First-principles data

MACE-MPA-0 (machine-learned potential) predicts that tetragonal Sr$_{2}$AlNbO$_{6}$ (P4/mmm) has a lowest optical phonon frequency at Γ (imaginary shown as negative) of 55.90 cm-1.

GFN1-xTB (tight binding) predicts that hexagonal ordered W$_{0.75}$Mo$_{0.25}$S$_{2}$ (P$\bar{6}$m2) (+1% strain applied along the [1$\bar{1}$00] axis) has a lowest optical phonon frequency at Γ (imaginary shown as negative) of 15.05 cm-1.

SevenNet-0 (machine-learned potential) predicts that monoclinic LiAgCuS$_{2}$ (C2/m) has a lowest optical phonon frequency at Γ (imaginary shown as negative) of -58.31 cm-1.

SevenNet-l3i5 (machine-learned potential) gives monoclinic Cd$_{2}$Mg$_{3}$Se$_{2}$Te$_{3}$ (Cm) a lowest optical phonon frequency at Γ (imaginary shown as negative) of 33.22 cm-1.

PBE gives rhombohedral ordered Cd$_{0.5}$Zn$_{0.5}$Se (R3m) a lowest optical phonon frequency at Γ (imaginary shown as negative) of 41.90 cm-1.

LAK gives tetragonal ordered PbS$_{0.5}$Se$_{0.5}$ (P$\bar{4}$m2) a lowest optical phonon frequency at Γ (imaginary shown as negative) of -48.75 cm-1.

PBEsol gives cubic NbWMo$_{2}$ (Fm$\bar{3}$m) a lowest optical phonon frequency at Γ (imaginary shown as negative) of 188.3 cm-1.

PBE predicts that orthorhombic Rb$_{2}$SnO$_{2}$ (P2$_{1}$2$_{1}$2$_{1}$) (biaxially strained by -0.5% in the (001) plane) has a lowest optical phonon frequency at Γ (imaginary shown as negative) of 27.90 cm-1.

PET-MAD-S 1.6 (machine-learned potential) predicts that tetragonal GeBi$_{2}$Se$_{2}$Te$_{2}$ (I$\bar{4}$m2) has a lowest optical phonon frequency at Γ (imaginary shown as negative) of -128.3 cm-1.

PBE+D3(BJ) predicts that trigonal Te (P3121) has a lowest optical phonon frequency at Γ (imaginary shown as negative) of 81.00 cm-1.

MACE-MPA-0+D3(BJ) (machine-learned potential) gives BaCaSn2O6 (I-42m) a lowest optical phonon frequency at Γ (imaginary shown as negative) of -122.9 cm-1.

PBEsol predicts that rhombohedral Pb$_{4}$PtO$_{6}$ (R$\bar{3}$c) has a lowest optical phonon frequency at Γ (imaginary shown as negative) of -44.48 cm-1.